DFT results

formula & symmetry & method & calculated TASK band gap indirectness (E_dir − Eg) [eV] \\
\hline
tetragonal BaY2PtO5 & P4/mbm & TASK & 0.07 \\
BaY2BeO5 & I4/mcm & TASK & 0.04 \\
cubic Ba2YVO6 & Fm-3m & TASK & 0.05 \\
InOBr & Pmmn & TASK & 0.16 \\
OsPS & P21/c & TASK & 0.37 \\
tetragonal strontium hexafluorophosphate (Sr(PF6)2) & P-4m2 & TASK & 0.02 \\
monoclinic YTiO2N & Cc & TASK & 0.20 \\
hexagonal yttrium orthoaluminate & - & TASK & 0.32 \\
rhombohedral ZnAl2Rh2O7 & R3m & TASK & 0.23 \\
Na3ScF6 & Fm-3m & TASK & 0.00 \\
orthorhombic LuSBr & Pmmn & TASK & 0.04 \\
scheelite-type SrZnF4 & - & TASK & 0.00 \\